Relaxed structures from a DFT study of Ge at the coincidence interface of Ru(0001) with Ta-terminated WC-type TaN(0001)

They can include metastable forms and reference structures, such as a clean host or a free molecule. Learned potentials proposed many of the starting structures, and made any amorphous part.

A slab (GeN39Ru96Ta52), relaxed in r2SCAN with the first 42 atoms held:
188
Lattice="10.8172 0 0 -5.4086 9.368 0 0 0 34.49" pbc="T T F"
N 2.883 0.714 13.628
N 8.751 2.142 13.628
N 0.848 2.871 13.631
N 4.58 6.51 13.628
N -3.352 7.194 13.631
N 2.492 8.67 13.631
N 5.404 9.367 13.605
N 5.805 1.44 13.663
N 3.747 3.616 13.663
N 6.661 4.31 13.663
N -1.231 5.018 13.668
N 1.672 5.795 13.668
N -0.453 7.921 13.668
Ta 4.495 0.215 15.116
Ta 7.492 1 15.118
Ta -0.374 1.65 15.082
Ta 2.523 2.375 15.118
Ta 5.404 3.122 15.115
Ta 8.376 3.787 15.116
Ta 0.52 4.523 15.118
Ta 3.342 5.363 15.116
Ta 6.198 5.991 15.118
Ta -1.757 6.651 15.118
Ta 1.225 7.56 15.118
Ta 4.16 8.221 15.082
Ta -3.798 8.863 15.082
Ru 4.09 2.314 17.349
Ru 6.762 2.387 17.349
Ru 5.362 4.665 17.349
Ru 2.726 0.024 17.378
Ru 1.235 2.34 17.374
Ru 9.427 2.351 17.378
Ru 2.607 4.584 17.386
Ru -2.748 4.813 17.386
Ru 4.06 6.991 17.378
Ru -4.005 7.124 17.374
Ru 0.128 9.337 17.386
Ru 2.757 9.27 17.374
Ru 5.404 9.367 17.368
Ru -0.106 4.707 17.526
Ru 1.378 6.925 17.526
Ru -1.285 7.102 17.526
Ge -0.004 6.245 4.545
Ta 4.567 0.269 6.51
Ta 7.495 0.972 6.508
Ta -0.41 1.67 6.501
Ta 2.498 2.387 6.508
Ta 5.405 3.122 6.51
Ta 8.293 3.823 6.51
Ta 0.43 4.503 6.492
Ta 3.353 5.273 6.51
Ta 6.221 6.007 6.508
Ta -1.729 6.739 6.492
Ta 1.287 7.49 6.492
Ta 4.161 8.18 6.501
Ta -3.762 8.883 6.501
N 10.813 -0.001 7.967
N 2.911 0.728 7.969
N 5.813 1.444 7.972
N 8.724 2.159 7.969
N 0.834 2.863 7.967
N 3.747 3.607 7.972
N 6.653 4.314 7.972
N -1.257 5.038 7.951
N 1.667 5.763 7.951
N 4.578 6.478 7.969
N -3.351 7.21 7.968
N -0.423 7.933 7.951
N 2.505 8.661 7.968
Ta 4.571 0.24 9.367
Ta 7.482 0.961 9.368
Ta -0.42 1.681 9.36
Ta 2.495 2.404 9.368
Ta 5.405 3.122 9.374
Ta 8.318 3.841 9.367
Ta 0.413 4.565 9.359
Ta 3.325 5.285 9.367
Ta 6.238 6.001 9.368
Ta -1.667 6.723 9.359
Ta 1.242 7.446 9.359
Ta 4.156 8.166 9.36
Ta -3.748 8.887 9.36
N 10.813 -0.001 10.785
N 2.909 0.721 10.797
N 5.816 1.44 10.808
N 8.732 2.161 10.797
N 0.831 2.888 10.796
N 3.742 3.607 10.808
N 6.656 4.319 10.808
N -1.247 5.043 10.801
N 1.658 5.769 10.801
N 4.573 6.484 10.797
N -3.329 7.199 10.796
N -0.423 7.922 10.801
N 2.485 8.646 10.796
Ta 4.564 0.236 12.241
Ta 7.479 0.96 12.238
Ta -0.416 1.681 12.222
Ta 2.495 2.407 12.238
Ta 5.404 3.122 12.248
Ta 8.324 3.837 12.241
Ta 0.419 4.567 12.243
Ta 3.326 5.293 12.241
Ta 6.24 6 12.238
Ta -1.668 6.717 12.243
Ta 1.237 7.45 12.243
Ta 4.154 8.169 12.222
Ta -3.75 8.883 12.222
Ru 1.349 0.782 19.501
Ru 4.094 0.776 19.525
Ru 6.78 0.801 19.535
Ru 9.456 0.782 19.501
Ru -0.03 3.121 19.549
Ru 2.704 3.091 19.536
Ru 5.403 3.123 19.513
Ru 8.09 3.162 19.525
Ru 4.024 5.43 19.525
Ru 6.725 5.476 19.535
Ru -2.7 7.829 19.548
Ru 2.712 7.787 19.548
Ru 5.402 7.803 19.501
Ru 1.34 5.42 19.598
Ru -1.394 5.492 19.597
Ru 0.035 7.823 19.597
Ru 2.702 0.01 21.641
Ru 8.117 0 21.64
Ru 10.812 -0.001 21.621
Ru 1.342 2.332 21.64
Ru 4.056 2.337 21.641
Ru 6.756 2.347 21.641
Ru 9.448 2.339 21.641
Ru 5.397 4.681 21.641
Ru 4.059 7.017 21.64
Ru 6.75 7.034 21.64
Ru 5.416 0.015 21.653
Ru -0.018 4.677 21.678
Ru 2.706 4.664 21.653
Ru 8.087 4.686 21.653
Ru -1.357 7.04 21.678
Ru 1.359 7.018 21.677
Ru 1.343 0.778 23.799
Ru 4.051 0.78 23.805
Ru 6.758 0.783 23.807
Ru 9.461 0.781 23.799
Ru -0.009 3.118 23.802
Ru 2.696 3.118 23.807
Ru 5.401 3.123 23.796
Ru 8.106 3.125 23.805
Ru -1.364 5.465 23.807
Ru 1.347 5.461 23.807
Ru 4.047 5.464 23.805
Ru 6.75 5.468 23.807
Ru -2.715 7.811 23.802
Ru -0.005 7.811 23.807
Ru 2.702 7.809 23.802
Ru 5.4 7.81 23.798
Ru 2.696 0.002 25.942
Ru 5.4 0.002 25.942
Ru 8.107 -0.001 25.941
Ru 10.809 0 25.942
Ru 1.343 2.341 25.941
Ru 4.05 2.344 25.942
Ru 6.751 2.342 25.942
Ru 9.456 2.34 25.942
Ru -0.008 4.683 25.945
Ru 2.698 4.683 25.942
Ru 5.401 4.682 25.942
Ru 8.103 4.683 25.942
Ru -1.361 7.027 25.945
Ru 1.346 7.026 25.945
Ru 4.051 7.026 25.942
Ru 6.753 7.028 25.941
Ru 1.346 0.782 27.987
Ru 4.052 0.785 27.988
Ru 6.753 0.78 27.989
Ru 9.457 0.781 27.987
Ru -0.009 3.123 27.986
Ru 2.697 3.125 27.989
Ru 5.401 3.123 27.99
Ru 8.102 3.123 27.988
Ru -1.361 5.466 27.986
Ru 1.345 5.463 27.986
Ru 4.051 5.462 27.988
Ru 6.755 5.464 27.989
Ru -2.711 7.808 27.986
Ru -0.005 7.808 27.986
Ru 2.698 7.806 27.986
Ru 5.403 7.806 27.987

A slab (GeN39Ru96Ta52), relaxed in r2SCAN with the first 42 atoms held:
188
Lattice="10.8172 0 0 -5.4086 9.368 0 0 0 34.49" pbc="T T F"
N 2.883 0.714 13.628
N 8.751 2.142 13.628
N 0.848 2.871 13.631
N 4.58 6.51 13.628
N -3.352 7.194 13.631
N 2.492 8.67 13.631
N 5.404 9.367 13.605
N 5.805 1.44 13.663
N 3.747 3.616 13.663
N 6.661 4.31 13.663
N -1.231 5.018 13.668
N 1.672 5.795 13.668
N -0.453 7.921 13.668
Ta 4.495 0.215 15.116
Ta 7.492 1 15.118
Ta -0.374 1.65 15.082
Ta 2.523 2.375 15.118
Ta 5.404 3.122 15.115
Ta 8.376 3.787 15.116
Ta 0.52 4.523 15.118
Ta 3.342 5.363 15.116
Ta 6.198 5.991 15.118
Ta -1.757 6.651 15.118
Ta 1.225 7.56 15.118
Ta 4.16 8.221 15.082
Ta -3.798 8.863 15.082
Ru 4.09 2.314 17.349
Ru 6.762 2.387 17.349
Ru 5.362 4.665 17.349
Ru 2.726 0.024 17.378
Ru 1.235 2.34 17.374
Ru 9.427 2.351 17.378
Ru 2.607 4.584 17.386
Ru -2.748 4.813 17.386
Ru 4.06 6.991 17.378
Ru -4.005 7.124 17.374
Ru 0.128 9.337 17.386
Ru 2.757 9.27 17.374
Ru 5.404 9.367 17.368
Ru -0.106 4.707 17.526
Ru 1.378 6.925 17.526
Ru -1.285 7.102 17.526
Ge 4.573 6.481 4.52
Ta 4.573 0.239 6.504
Ta 7.469 0.991 6.507
Ta -0.431 1.695 6.509
Ta 2.474 2.374 6.507
Ta 5.398 3.136 6.499
Ta 8.334 3.846 6.514
Ta 0.406 4.549 6.515
Ta 3.301 5.256 6.489
Ta 6.273 5.997 6.487
Ta -1.634 6.722 6.509
Ta 1.259 7.444 6.498
Ta 4.144 8.2 6.483
Ta -3.755 8.874 6.492
N 4.573 6.484 7.944
N -0.001 0.008 7.969
N 2.904 0.715 7.963
N 5.816 1.448 7.967
N 8.728 2.168 7.976
N 0.825 2.877 7.976
N 3.739 3.588 7.976
N 6.659 4.314 7.978
N -1.244 5.042 7.98
N 1.651 5.764 7.979
N -3.317 7.209 7.972
N -0.413 7.925 7.967
N 2.478 8.656 7.972
Ta 4.154 8.168 9.349
Ta 4.571 0.24 9.364
Ta 7.481 0.962 9.365
Ta -0.421 1.68 9.363
Ta 2.493 2.4 9.365
Ta 5.403 3.122 9.366
Ta 8.317 3.843 9.372
Ta 0.415 4.564 9.373
Ta 3.325 5.284 9.358
Ta 6.239 6.003 9.355
Ta -1.665 6.724 9.369
Ta 1.243 7.448 9.364
Ta -3.748 8.884 9.354
N 2.908 0.719 10.797
N 5.815 1.441 10.806
N 8.731 2.161 10.802
N 0.832 2.885 10.802
N 3.742 3.606 10.806
N 6.654 4.321 10.807
N -1.248 5.042 10.811
N 1.662 5.769 10.807
N 4.574 6.484 10.791
N -3.33 7.2 10.797
N -0.422 7.925 10.807
N 2.487 8.648 10.797
N 5.404 9.366 10.787
Ta 4.564 0.237 12.24
Ta 7.479 0.96 12.237
Ta -0.416 1.681 12.223
Ta 2.495 2.406 12.237
Ta 5.404 3.123 12.245
Ta 8.323 3.837 12.243
Ta 0.42 4.567 12.247
Ta 3.327 5.293 12.238
Ta 6.239 6 12.234
Ta -1.669 6.717 12.246
Ta 1.238 7.451 12.245
Ta 4.154 8.169 12.218
Ta -3.75 8.883 12.22
Ru 1.35 0.782 19.501
Ru 4.094 0.776 19.525
Ru 6.78 0.801 19.535
Ru 9.457 0.782 19.501
Ru -0.03 3.121 19.549
Ru 2.704 3.091 19.535
Ru 5.403 3.123 19.513
Ru 8.09 3.162 19.525
Ru 4.025 5.43 19.525
Ru 6.726 5.476 19.535
Ru -2.699 7.829 19.548
Ru 2.712 7.787 19.548
Ru 5.403 7.803 19.501
Ru 1.341 5.42 19.598
Ru -1.393 5.492 19.597
Ru 0.036 7.823 19.597
Ru 2.703 0.01 21.641
Ru 8.118 0 21.64
Ru 1.343 2.332 21.64
Ru 4.056 2.337 21.641
Ru 6.757 2.347 21.641
Ru 9.449 2.338 21.641
Ru 5.398 4.681 21.641
Ru 4.06 7.017 21.64
Ru 6.751 7.034 21.64
Ru 5.404 9.367 21.621
Ru 5.417 0.015 21.652
Ru -0.017 4.677 21.678
Ru 2.707 4.663 21.653
Ru 8.088 4.686 21.653
Ru -1.356 7.039 21.678
Ru 1.359 7.018 21.677
Ru 1.344 0.778 23.798
Ru 4.052 0.78 23.805
Ru 6.759 0.783 23.807
Ru 9.462 0.781 23.799
Ru -0.008 3.118 23.802
Ru 2.698 3.118 23.807
Ru 5.402 3.123 23.796
Ru 8.107 3.125 23.805
Ru -1.363 5.465 23.807
Ru 1.348 5.461 23.807
Ru 4.048 5.464 23.805
Ru 6.751 5.468 23.807
Ru -2.714 7.811 23.802
Ru -0.003 7.811 23.807
Ru 2.703 7.808 23.802
Ru 5.401 7.809 23.798
Ru 2.697 0.002 25.942
Ru 5.402 0.002 25.942
Ru 10.811 0 25.942
Ru 1.344 2.341 25.941
Ru 4.051 2.343 25.942
Ru 6.752 2.342 25.942
Ru 9.457 2.34 25.942
Ru -0.007 4.682 25.945
Ru 2.699 4.683 25.942
Ru 5.403 4.682 25.942
Ru 8.104 4.683 25.942
Ru -1.36 7.027 25.945
Ru 1.347 7.026 25.945
Ru 4.052 7.026 25.942
Ru 6.754 7.028 25.941
Ru 2.7 9.367 25.941
Ru 1.347 0.782 27.987
Ru 4.053 0.784 27.988
Ru 6.754 0.78 27.989
Ru 9.459 0.781 27.987
Ru -0.008 3.123 27.986
Ru 2.698 3.124 27.989
Ru 5.402 3.123 27.99
Ru 8.103 3.122 27.988
Ru -1.36 5.466 27.986
Ru 1.347 5.462 27.986
Ru 4.053 5.462 27.988
Ru 6.757 5.464 27.989
Ru -2.709 7.808 27.986
Ru -0.003 7.808 27.986
Ru 2.699 7.806 27.986
Ru 5.404 7.806 27.987

A slab (GeN39Ru95Ta52), relaxed in r2SCAN with the first 42 atoms held:
187
Lattice="10.8172 0 0 -5.4086 9.368 0 0 0 34.49" pbc="T T F"
N 2.883 0.714 13.628
N 8.751 2.142 13.628
N 0.848 2.871 13.631
N 4.58 6.51 13.628
N -3.352 7.194 13.631
N 2.492 8.67 13.631
N 5.404 9.367 13.605
N 5.805 1.44 13.663
N 3.747 3.616 13.663
N 6.661 4.31 13.663
N -1.231 5.018 13.668
N 1.672 5.795 13.668
N -0.453 7.921 13.668
Ta 4.495 0.215 15.116
Ta 7.492 1 15.118
Ta -0.374 1.65 15.082
Ta 2.523 2.375 15.118
Ta 5.404 3.122 15.115
Ta 8.376 3.787 15.116
Ta 0.52 4.523 15.118
Ta 3.342 5.363 15.116
Ta 6.198 5.991 15.118
Ta -1.757 6.651 15.118
Ta 1.225 7.56 15.118
Ta 4.16 8.221 15.082
Ta -3.798 8.863 15.082
Ru 4.09 2.314 17.349
Ru 6.762 2.387 17.349
Ru 5.362 4.665 17.349
Ru 2.726 0.024 17.378
Ru 1.235 2.34 17.374
Ru 9.427 2.351 17.378
Ru 2.607 4.584 17.386
Ru -2.748 4.813 17.386
Ru 4.06 6.991 17.378
Ru -4.005 7.124 17.374
Ru 0.128 9.337 17.386
Ru 2.757 9.27 17.374
Ru 5.404 9.367 17.368
Ru -0.106 4.707 17.526
Ru 1.378 6.925 17.526
Ru -1.285 7.102 17.526
Ta 4.573 0.239 6.505
Ta 7.483 0.96 6.504
Ta -0.42 1.682 6.5
Ta 2.493 2.402 6.504
Ta 5.405 3.122 6.507
Ta 8.317 3.843 6.505
Ta 0.412 4.564 6.506
Ta 3.324 5.283 6.505
Ta 6.237 6.003 6.504
Ta -1.667 6.724 6.506
Ta 1.243 7.445 6.506
Ta 4.156 8.165 6.5
Ta -3.747 8.886 6.5
N 10.813 -0.001 7.963
N 2.909 0.721 7.968
N 5.819 1.441 7.972
N 8.732 2.162 7.968
N 0.829 2.884 7.968
N 3.742 3.603 7.972
N 6.653 4.322 7.972
N -1.252 5.043 7.972
N 1.66 5.765 7.972
N 4.573 6.484 7.968
N -3.331 7.203 7.968
N -0.421 7.926 7.972
N 2.49 8.647 7.968
Ta 4.571 0.239 9.365
Ta 7.483 0.96 9.362
Ta -0.419 1.681 9.356
Ta 2.493 2.403 9.362
Ta 5.405 3.122 9.367
Ta 8.318 3.841 9.365
Ta 0.413 4.564 9.366
Ta 3.325 5.285 9.365
Ta 6.238 6.003 9.362
Ta -1.668 6.723 9.366
Ta 1.242 7.446 9.366
Ta 4.156 8.167 9.356
Ta -3.748 8.886 9.356
N 10.813 -0.001 10.786
N 2.908 0.721 10.797
N 5.816 1.44 10.806
N 8.732 2.16 10.797
N 0.832 2.886 10.798
N 3.742 3.606 10.806
N 6.655 4.32 10.806
N -1.249 5.042 10.807
N 1.66 5.768 10.807
N 4.574 6.484 10.797
N -3.33 7.2 10.798
N -0.423 7.924 10.807
N 2.487 8.648 10.798
Ta 4.564 0.237 12.241
Ta 7.479 0.96 12.236
Ta -0.416 1.681 12.221
Ta 2.495 2.406 12.236
Ta 5.404 3.122 12.245
Ta 8.323 3.837 12.241
Ta 0.42 4.567 12.245
Ta 3.326 5.293 12.241
Ta 6.24 6 12.236
Ta -1.669 6.717 12.245
Ta 1.237 7.451 12.246
Ta 4.154 8.169 12.221
Ta -3.75 8.883 12.221
Ru 1.353 0.783 19.5
Ru 4.094 0.776 19.528
Ru 6.782 0.8 19.537
Ru 9.456 0.784 19.498
Ru -0.028 3.121 19.548
Ru 2.705 3.092 19.536
Ru 5.405 3.125 19.517
Ru 8.092 3.162 19.526
Ru 4.028 5.428 19.523
Ru 6.726 5.474 19.532
Ru -2.696 7.83 19.547
Ru 2.713 7.788 19.547
Ru 5.404 7.804 19.515
Ru 1.342 5.42 19.596
Ru -1.392 5.492 19.597
Ru 0.037 7.824 19.596
Ru 10.814 0 21.617
Ru 1.347 2.335 21.639
Ru 4.058 2.338 21.642
Ru 6.759 2.348 21.642
Ru 9.449 2.341 21.639
Ru 4.062 7.018 21.637
Ru 6.753 7.034 21.636
Ru 2.706 0.009 21.651
Ru 5.419 0.016 21.654
Ru 8.121 0.001 21.651
Ru -0.015 4.677 21.68
Ru 2.709 4.663 21.651
Ru 5.4 4.683 21.652
Ru 8.09 4.685 21.651
Ru -1.352 7.041 21.676
Ru 1.36 7.019 21.675
Ru 1.349 0.782 23.79
Ru 4.051 0.779 23.81
Ru 6.767 0.78 23.812
Ru 9.464 0.785 23.791
Ru -0.005 3.118 23.807
Ru 2.699 3.121 23.804
Ru 5.405 3.129 23.8
Ru 8.11 3.127 23.802
Ru -1.361 5.466 23.811
Ru 1.353 5.462 23.81
Ru 4.05 5.462 23.796
Ru 6.756 5.466 23.798
Ru -2.707 7.813 23.795
Ru -0.001 7.811 23.803
Ru 2.704 7.81 23.795
Ru 5.405 7.81 23.808
Ru 2.7 0.001 25.947
Ru 5.406 0.005 25.94
Ru 8.114 -0.001 25.948
Ru 1.351 2.341 25.945
Ru 4.057 2.343 25.94
Ru 6.754 2.342 25.939
Ru 9.458 2.341 25.947
Ru -0.003 4.684 25.945
Ru 2.706 4.683 25.947
Ru 5.407 4.686 25.947
Ru 8.106 4.682 25.947
Ru -1.354 7.031 25.949
Ru 1.349 7.03 25.95
Ru 4.059 7.027 25.907
Ru 6.755 7.03 25.905
Ru 5.406 9.367 25.907
Ru 1.363 0.822 27.998
Ru 4.053 0.784 27.993
Ru 6.76 0.779 27.992
Ru 9.452 0.82 27.999
Ru -0.003 3.118 27.985
Ru 2.708 3.122 27.982
Ru 5.405 3.129 27.993
Ru 8.102 3.12 27.982
Ru 4.028 5.434 27.999
Ru 6.786 5.435 28.002
Ru -1.362 5.47 27.985
Ru 1.356 5.466 27.986
Ru -2.666 7.8 27.998
Ru 0 7.816 27.98
Ru 2.664 7.798 27.997
Ge 5.407 7.808 28.125
